Simulation summary

tetragonal BaSe3(100)/cubic BaF2(111) by r2SCAN+rVV10 with HSE06 band edges → band offset VBM(film) − VBM(substrate) 3.96 eV, band offset CBM(film) − CBM(substrate) -3.02 eV
rhombohedral BaNiF6(11-20)/monoclinic TiS3(001) by r2SCAN+rVV10 with HSE06 band edges → band offset VBM(film) − VBM(substrate) -3.39 eV, band offset CBM(film) − CBM(substrate) -0.493 eV
F-43m SiGe(110) on F-43m BP(110) by r2SCAN+rVV10 with HSE06 band edges → band offset VBM(film) − VBM(substrate) 0.375 eV, band offset CBM(film) − CBM(substrate) -0.567 eV
P3221 SiO2(10-10) on R-3m Sr3P2O8(01-12), fit 2 by r2SCAN+rVV10 with HSE06 band edges → band offset VBM(film) − VBM(substrate) -0.951 eV, band offset CBM(film) − CBM(substrate) -0.621 eV
cubic ZrOS(110)/tetragonal BaSrTi2O6(100) [perovskite (110)] by r2SCAN+rVV10 with HSE06 band edges → band offset VBM(film) − VBM(substrate) 1.63 eV, band offset CBM(film) − CBM(substrate) 1.81 eV
C2/m Ga2O3(100) on F-43m ZnSe(110) by r2SCAN+rVV10 with HSE06 band edges → band offset VBM(film) − VBM(substrate) -2.06 eV, band offset CBM(film) − CBM(substrate) -0.230 eV
cubic FeSi(110)/cubic ZrO2(110) by r2SCAN+rVV10 with HSE06 band edges → band offset VBM(film) − VBM(substrate) 3.05 eV, band offset CBM(film) − CBM(substrate) -0.487 eV
fluorite CaF2(110)/tetragonal BaSrTi2O6(100) [perovskite (110)] by r2SCAN+rVV10 with HSE06 band edges → band offset VBM(film) − VBM(substrate) -3.61 eV, band offset CBM(film) − CBM(substrate) 2.57 eV
zircon-type GdVO4(110)/cubic RbCl(100), fit 2 by r2SCAN+rVV10 with HSE06 band edges (remark: 4f levels left out) → band offset VBM(film) − VBM(substrate) 0.149 eV, band offset CBM(film) − CBM(substrate) -1.68 eV
orthorhombic Bi2TeO6(010)/orthorhombic BaI2(100), fit 2 by r2SCAN+rVV10 with HSE06 band edges → band offset VBM(film) − VBM(substrate) -1.80 eV, band offset CBM(film) − CBM(substrate) -2.73 eV
Imma Zn2SnO4(010) [spinel (110)] on Pm-3m CsPbF3(110) by r2SCAN+rVV10 with HSE06 band edges → band offset VBM(film) − VBM(substrate) -1.80 eV, band offset CBM(film) − CBM(substrate) -1.75 eV
tetragonal Sr3SiO5(110)/orthorhombic Si2N2O(110) by r2SCAN+rVV10 with HSE06 band edges → band offset VBM(film) − VBM(substrate) 1.18 eV, band offset CBM(film) − CBM(substrate) 0.145 eV
rhombohedral TlBiS2(10-14)/rhombohedral RbLuS2(10-14) by r2SCAN+rVV10 with HSE06 band edges → band offset VBM(film) − VBM(substrate) 1.19 eV, band offset CBM(film) − CBM(substrate) -1.65 eV
I41/amd ScVO4(101) on Pm-3m SrTiO3(110) by r2SCAN+rVV10 with HSE06 band edges → band offset VBM(film) − VBM(substrate) -0.134 eV, band offset CBM(film) − CBM(substrate) 0.670 eV
orthorhombic Ca2SnO4(010)/hexagonal BN(0001) by r2SCAN+rVV10 with HSE06 band edges → band offset VBM(film) − VBM(substrate) -1.01 eV, band offset CBM(film) − CBM(substrate) -2.05 eV
tetragonal MgF2(100)/orthorhombic GeSe(100) by r2SCAN+rVV10 with HSE06 band edges → band offset VBM(film) − VBM(substrate) -6.60 eV, band offset CBM(film) − CBM(substrate) 1.70 eV
hexagonal BN(0001)/M'-GdTaO4(010) by r2SCAN+rVV10 with HSE06 band edges (remark: 4f levels left out) → band offset VBM(film) − VBM(substrate) 1.67 eV, band offset CBM(film) − CBM(substrate) 1.59 eV
orthorhombic ZnSb(100)/cubic GaAs(100) by r2SCAN+rVV10 with HSE06 band edges → band offset VBM(film) − VBM(substrate) 0.786 eV
TiO2(112) [I41/amd]/cubic PbTiO3(100) by r2SCAN+rVV10 with HSE06 band edges → band offset VBM(film) − VBM(substrate) -1.01 eV, band offset CBM(film) − CBM(substrate) -0.120 eV
rhombohedral RbTmS2(0001)/cubic CaS(100) by r2SCAN+rVV10 with HSE06 band edges (remark: 4f levels left out) → band offset VBM(film) − VBM(substrate) 2.91 eV, band offset CBM(film) − CBM(substrate) 2.70 eV
cubic Xe(100)/anti-Ruddlesden–Popper Ca4Bi2O(001) by r2SCAN+rVV10 with HSE06 band edges → band offset VBM(film) − VBM(substrate) -4.76 eV, band offset CBM(film) − CBM(substrate) 1.29 eV
cubic Si(110)/HfO2(010) [Pbca] by r2SCAN+rVV10 with HSE06 band edges → band offset VBM(film) − VBM(substrate) 4.34 eV, band offset CBM(film) − CBM(substrate) -0.555 eV; vs measured: the interface of Si with HfO2: valence band offset 3.1 eV (in size, film, XPS), conduction band offset 1.91 eV (HfO2's edge is the higher, film, on Si(100), from measured gap and valence offset with Si gap 1.12 eV, XPS)
cubic La2Hf2O7(110)/cubic AlP(110) by r2SCAN+rVV10 with HSE06 band edges → band offset VBM(film) − VBM(substrate) -2.21 eV, band offset CBM(film) − CBM(substrate) 1.43 eV
R3m MoS2(0001) on F-43m AlP(110) by r2SCAN+rVV10 with HSE06 band edges → band offset VBM(film) − VBM(substrate) 0.609 eV, band offset CBM(film) − CBM(substrate) -0.245 eV
tetragonal SnF4(001)/cubic BaZrO3(100) by r2SCAN+rVV10 with HSE06 band edges → band offset VBM(film) − VBM(substrate) -3.97 eV, band offset CBM(film) − CBM(substrate) -3.11 eV
cubic K2PtCl6(100)/tetragonal SnO2(100), fit 2 by r2SCAN+rVV10 with HSE06 band edges → band offset VBM(film) − VBM(substrate) 1.80 eV, band offset CBM(film) − CBM(substrate) 1.87 eV
PbFCl-type LaSF(001)/cubic InP(100), fit 2 by r2SCAN+rVV10 with HSE06 band edges → band offset VBM(film) − VBM(substrate) -1.78 eV, band offset CBM(film) − CBM(substrate) -0.804 eV
hexagonal MoTe2(0001)/cubic PbTe(111) by r2SCAN+rVV10 with HSE06 band edges → band offset VBM(film) − VBM(substrate) -0.725 eV, band offset CBM(film) − CBM(substrate) 0.0980 eV
I4/mmm Ba4As2O(101) on Immm LiC(101), fit 3 by r2SCAN+rVV10 with HSE06 band edges → band offset VBM(film) − VBM(substrate) 3.96 eV, band offset CBM(film) − CBM(substrate) 0.448 eV
orthorhombic MgTe2O5(010)/hexagonal MoTe2(0001) by r2SCAN+rVV10 with HSE06 band edges → band offset VBM(film) − VBM(substrate) -1.03 eV, band offset CBM(film) − CBM(substrate) 1.04 eV
monoclinic TiS3(101)/orthorhombic InPO4(010) by r2SCAN+rVV10 with HSE06 band edges → band offset VBM(film) − VBM(substrate) 2.70 eV, band offset CBM(film) − CBM(substrate) -0.747 eV
cubic CaSe(100)/orthorhombic SiSe2(010) by r2SCAN+rVV10 with HSE06 band edges → band offset VBM(film) − VBM(substrate) 1.50 eV, band offset CBM(film) − CBM(substrate) 1.69 eV